DFT results

We ran HSE06 on r2SCAN geometries on an O atom (bonded to 2 In and 1 Ga at 1.89 to 2.04 Å) in low-density a-InGaZnO4 model with ρ = 4.75 g·cm⁻³ (quenched sample no. 8, free of defects) (remark: such values missed their lab check; a learned potential made the glass) and found that its ¹⁷O quadrupole coupling constant (C_Q) is 4.78 MHz.